{"formula": "zinc-doped γ-InSe, R3m, with Zn substituting for 6.25% of the In atoms (1.1×10²¹ /cm³)", "case": "bulk layered host, neutral dopants in periodic supercell geometry at the site neighboring 3 Se and 1 In (bottom half of the layer in z), lattice held at undoped r2SCAN+rVV10 values, site sym. 3m, w/o SOC", "xc": "r2SCAN on r2SCAN+rVV10 geometries", "remark": "the same calculation in HSE06 missed its lab check; another form is close in energy, and other methods may prefer it", "conductivity effective mass along c for the undoped host with rigid bands at the same hole concentration [m₀]": 0.333, "optical mass for E ⊥ c in the rigid-band model of the undoped crystal at matched hole density [m₀]": 1.35}